Simulation summary

LDA run on LiAlI4 (lithium tetraiodoaluminate) in #82 finished: net spin moment = 0.00 μB/atom
r²SCAN run on SrNb2S4 (strontium niobium sulfide) in #44 finished: calculated density = 4.48 g/cm³
r²SCAN run on Cs2O2 (cesium peroxide) in #71 finished: calculated density = 4.70 g/cm³, signed distance to the hull of all other phases (positive above) = -84 meV per atom, cohesion energy = 2.91 eV per atom [experiment: density = 4.74 g/cm³ (powder, X-ray density)]
r2SCAN+D4 run on ScGeTe3 in #148 finished: net spin moment = 0.00 μB/atom
HSE06 run on NaPbBiSe3 (sodium lead bismuth selenide) in #6 finished: calculated minimum vertical gap between the valence and conduction bands = 0.66 eV
r²SCAN run on SnP2S7 in #5 finished: calculated minimum vertical gap between the valence and conduction bands = 1.71 eV
PBEsol with the coupling to phonons run on Na2PdH2 (sodium palladium hydride) in #139 finished: linear specific heat coefficient = 1.09 mJ/(mol K²)
r2SCAN+rVV10, from the optical spectrum run on TiVSnC (titanium vanadium tin carbide) in #164 finished: free-carrier plasma energy = 4.04 eV
r²SCAN run on intermetallic ThTc2 in #194 finished: degree of current spin polarization (negative when minority-spin dominated) = 0.0 %, lowest Drude plasma frequency in any crystal direction = 2.64 eV, intraband plasma frequency maximised over crystal directions = 4.20 eV, ρλ product = 14.0 10⁻¹⁶ Ω m², ρλ figure of merit along the optimum axis = 11.5 10⁻¹⁶ Ω m², product of bulk resistivity and mean free path along the least favourable axis = 25.3 10⁻¹⁶ Ω m²
PBEsol, at 300 K with vibrations run on CaOsSi3 (calcium osmium silicide) in #107 finished: PBEsol volume at 300 K including vibrational effects = 17.37 Å3/atom
r²SCAN run on LiPHF5 in #2 finished: net spin moment = 0.00 μB/atom
derived from strained cells' stresses (r2SCAN+rVV10) run on BaMg2Sb2 (barium magnesium antimonide) in #164, temperature: 600, carriers: holes, doping: 19 finished: vL = 4.2 km s⁻¹
r²SCAN run on PdAsH in Imma finished: net spin moment = 0.00 μB/atom
r2SCAN, of the electrons alone, at long wavelengths run on Li8Zr5S14 (lithium zirconium sulfide) in #12 finished: refractive index (RI) = 2.683, n_max − n_min = 0.502
HSE06 run on KAuI3 (potassium gold iodide) in #12 finished: calculated band gap Eg = 1.02 eV
r2SCAN with spin-orbit coupling run on AgHgTaSe4 (silver mercury tantalum selenide) in #82 finished: spin splitting at the bottom of the conduction band with the r2SCAN meta-GGA = 0.000 meV, single-axis spin fraction at the valence band edge in r²SCAN = 99 %, spin splitting at the top of the valence band with the r2SCAN meta-GGA = 61 meV, coefficient of the k-linear term in the conduction-band-edge spin splitting calculated with r2SCAN = 0.05 eV Å, VBM k-linear spin-splitting strength (r2SCAN+SOC) = 0.64 eV Å
r2SCAN+rVV10 run on BaCdSbP in #129 finished: solar absorptance αs (flat surface) = 55 %, localised surface plasmon Q factor (−ε1/ε2) for 633 nm light = 0.00, reflectivity at 633 nm = 26 %
PBEsol run on intermetallic LiMg3 in #225 finished: net spin moment = 0.00 μB/atom
r2SCAN+rVV10 run on Cs2Zn10P3I13 in #8 finished: calculated density = 4.79 g/cm³, signed distance to the hull of all other phases (positive above) = 3 meV per atom, cohesion energy = 2.45 eV per atom
r2SCAN+rVV10 run on Sc2CBr2 in R-3m (remark: without LO-TO splitting) finished: maximum zone-center phonon frequency (no LO-TO splitting) = 575 cm⁻¹
r²SCAN run on BaCo2Ge2O7 in #63 finished: maximum local moment m_max = 2.43 μB, saturation magnetisation μ_0M_s = 0.00 T, energy advantage of parallel spin alignment over the best alternative arrangement = -21 meV per magnetic atom
r2SCAN+rVV10 run on KVF6 (potassium hexafluorovanadate(V)) in #148 finished: volume per atom = 13.3 Å3/atom
PBEsol run on YZrNbN3 (yttrium zirconium niobium nitride) in #156 finished: volume per atom = 12.0 Å3/atom
r²SCAN run on intermetallic Y2Mg2Zn in #139 finished: E_form = -0.20 eV per atom
HSE06 run on Rb3AuPb4H2 in Cm finished: calculated minimum vertical gap between the valence and conduction bands = 0.59 eV
r2SCAN, of the electrons alone, at long wavelengths run on beta-strontium cyanamide finished: refractive index (RI) = 1.737, n_max − n_min = 0.410
r²SCAN run on NbBeB (niobium beryllium boride) in #194 finished: r2SCAN electron-phonon resistivity at 300 K in the lowest-resistivity direction = 10.89 micro-ohm cm, maximum-to-minimum directional resistivity ratio from the r²SCAN functional = 1.04, electrical resistivity due to phonon scattering at 77 K, calculated with Ziman's formula and the r2SCAN functional = 0.76 micro-ohm cm, phonon-limited (1/ρ)(dρ/dT) at T = 300 K from r2SCAN = 0.482 % per K, r2SCAN Drude scattering time τ at 300 K = 51.1 fs, Drude plasma frequency calculated with r2SCAN = 2.93 eV
r²SCAN run on scheelite-type calcium molybdate finished: calculated density = 4.27 g/cm³, cohesion energy = 5.93 eV per atom [experiment: density = 4.255 g/cm³ (tetragonal, X-ray density)]
HSE06 run on WO(P2O7) in #12 finished: calculated band gap Eg = 3.62 eV
r2SCAN+rVV10 run on CaMg3Te4 (calcium magnesium telluride) in #166 finished: calculated density = 4.72 g/cm³, signed distance to the hull of all other phases (positive above) = 33 meV per atom, cohesion energy = 3.43 eV per atom
r²SCAN run on Ni2ZrSb in P63/mmc finished: calculated density = 8.68 g/cm³, signed distance to the hull of all other phases (positive above) = 30 meV per atom, cohesion energy = 4.97 eV per atom, DOS at EF = 0.71 per eV per atom
r²SCAN run on NaThS2 (sodium thorium sulfide) in #166 finished: net spin moment = 0.00 μB/atom